First-principles data

Compound; Case; Method; Remark; Binding energy Eb of the carbon 1s level with respect to the vacuum level of the surface without adsorbates (calibrated to one measured line) [eV]
dehydrated a-SiO₂ surface carrying free OH groups (1.4 per nm²) alongside strained, exposed Si atoms; "C atom (bonded to 3 C and Ru; one of 3 alike) of intact adsorbed (2,4-dimethylpentadienyl)(ethylcyclopentadienyl)ruthenium, θ = 0.69 nm⁻²"; HSE06 ΔSCF on r2SCAN+rVV10 geometries; "its lab check passed, but had no case like this; one small patch, and a learned potential made the glass; the surface is metastable, as it has a lower form"; 292.09